According to r2SCAN+rVV10, caesium dihydrogen arsenate (Fdd2) has an energy of formation of -1.5 eV per atom.

According to r2SCAN+rVV10, δ-Pd2Al3 (P-3m1) has an energy of formation of -0.8 eV per atom.

According to vdW-DF3-opt2, K1 O1 Tl1 (C2/m) has an energy of formation of -1.1 eV per atom.

At the r2SCAN meta-GGA level, C2 Cl1 La2 (C2/c) shows an energy of formation of -1.2 eV per atom.

At the r2SCAN+rVV10 level, Ba1 I6 Pb2 (P-62m) shows an energy of formation of -1.1 eV per atom.

According to r2SCAN+rVV10, SrGa2P2 (P63/mmc) has an energy of formation of -0.8 eV per atom.

At the r2SCAN+rVV10 level, N2 Nb1 Y1 (P63/mmc) shows an energy of formation of -1.7 eV per atom.

According to r2SCAN+D4, Ge5 Te2 (P-4m2) has an energy of formation of 0.0 eV per atom.

At the r2SCAN meta-GGA level, Ba1 Eu1 O4 Si1 (Pnma) shows an energy of formation of -3.3 eV per atom.

At the r2SCAN meta-GGA level, LiMg2Ni2Sb2 (P-4m2) shows an energy of formation of -0.4 eV per atom.

At the r2SCAN+rVV10 level, Br1 Hg2 (C2/m) shows an energy of formation of -0.3 eV per atom.

According to r2SCAN meta-GGA, Ba6PdPt (R-3) has an energy of formation of -0.4 eV per atom.

At the r2SCAN+rVV10 level, Ac1 Cs1 Se2 (R-3m) shows an energy of formation of -2.1 eV per atom.

At the r2SCAN meta-GGA level, Cu1 P4 Si3 (I-42m) shows an energy of formation of -0.2 eV per atom.

According to HSE06 hybrid DFT, Cu2 Na2 S4 Zr1 (C2/m) has an energy of formation of -1.2 eV per atom.

At the r2SCAN meta-GGA level, perovskite SrPdH3 shows an energy of formation of -0.6 eV per atom.